Simulation summary

compound & space group & system & theory & K–P nearest-neighbour bond length for charge +1 [angstrom] & magnitude of the K displacement from its lattice site for defect charge +1 [angstrom] & K–P nearest-neighbour bond length for charge 0 [angstrom] & magnitude of the K displacement from its lattice site for defect charge 0 [angstrom] & K–P nearest-neighbour bond length for charge -1 [angstrom] & magnitude of the K displacement from its lattice site for defect charge -1 [angstrom] \\
\hline
ordered In$_{0.5}$Al$_{0.5}$P & #115 & Al-site K & HSE06 & 2.96 & 0.65 & 2.87 & 0.75 & 2.82 & 0.60 \\